Calculated properties

PBEsol predicts that TaNbRu2 (space group P4mm) (pressurized to 2 GPa) has a ΔV/V0 of -0.790 %.